crystal	space group	case	method	remark	result
3C-carborundum	-	defect pair of a substitutional N impurity at the C site and a substitutional Al impurity at the Si site	DFT (r2SCAN)	-	lowest energy found relative to the nearest-neighbour configuration for defects 3.61 Å apart in charge state 0 0.67 eV
In4CdP4Se	R3m	vacancy on the Se sublattice	hybrid DFT (HSE06)	-	E(0/2+) - E_VBM 0.51 eV; E_CBM - E(0/2+) 0.74 eV
Pt4BaSi4(310) surface	I4/m	Si termination above Pt	DFT (r2SCAN)	-	vertical relaxation of surface silicon (negative towards the centre of the slab) -0.18 Å
dolomite-type CaSnB2O6	-	vacancy on the B sublattice	r2SCAN with HSE06 band edges	further charges may be stable	ZPL of the conduction-band-to-defect transition (initial charge state +1) 3.19 eV; structural relaxation energy after a defect of charge +1 captures an electron 2.64 eV; average phonon energy ⟨ħω⟩ for electron trapping at a defect of charge +1 47 meV; S (Huang–Rhys, lower bound) for e⁻ capture at q = +1 56.5; classical electron capture barrier for charge state +1 0.03 eV
Bi2S6O21	P-1	O vacancy, site 2i at 0.23 0.7 0.03	DD-RSH-CAM	further charges may be stable	E(2-/-) - E_VBM 6.72 eV; E_CBM - E(2-/-) 1.69 eV
Mg4Bi2O9	P-3c1	substitutional N impurity at the O site, site 6f at 0.3 0 0.25	r2SCAN with HSE06 band edges	-	full width at half maximum of the emission band at 300 K for hole capture at charge -1 0.57 eV
Sr3WO6	R-3	W on Sr's site	r2SCAN with HSE06 band edges	further charges may be stable	no. of unpaired e⁻ (charge +4) 0.00; no. of unpaired e⁻ (charge +3) 1
calcium dicarbide(310) surface	I4/mmm	CaC2 termination above CaC2	DFT (r2SCAN)	-	vertical relaxation of surface carbon (negative towards the centre of the slab) 0.06 Å; vertical relaxation of surface calcium (negative towards the centre of the slab) -0.18 Å
2H-CuYO2(10-10) surface	-	CuO2 termination above 2 Y	DFT (r2SCAN)	-	occupied surface-state energy relative to the VBM 0.29 eV; empty surface state depth below E_C 0.20 eV; directionally averaged tensile surface stress 0.3 N/m
příbramite (CuSbSe2)	Pnma	Te on Sb's site	hybrid DFT (HSE06)	further charges may be stable	E(-/+) - E_VBM 0.56 eV; E_CBM - E(-/+) 0.64 eV
lanthanum aluminium oxide	R-3c	Ga hopping between interstitial positions, rhombohedral, q=+3	hybrid DFT (HSE06)	-	migration barrier along [1 2 -1] 0.28 eV
YAuS2	R-3m	interstitial H, in the growth that favours it most	r2SCAN+rVV10 with HSE06 band edges	further charges may be stable	formation energy in the +1 charge state with the Fermi level at the valence band maximum 0.50 eV; formation energy in the -1 charge state with the Fermi level at the valence band maximum 2.97 eV
cubic Zr2C	Fd-3m	(110) surface, ending in Zr2C over Zr	DFT (r2SCAN)	-	workfunction 3.19 eV
β-trisilicon tetranitride	P63/m	defect pair of a H interstitial and a substitutional Ti impurity at the Si site	PBE0	some electrons of Ti_Si–H_i(-3) may be the host's own	E(3-/2-) - E_VBM 6.04 eV
cubic FeVSb(111) surface	-	Sb termination above Fe and, on the other side, V termination above Fe	DFT (r2SCAN)	-	mean specific surface energy 1.58 J/m²; average isotropic surface stress (positive = tensile) -0.7 N/m
Ga4Mn(211) surface	Im-3m	2 Ga termination above MnGa2	DFT (r2SCAN)	-	workfunction 4.29 eV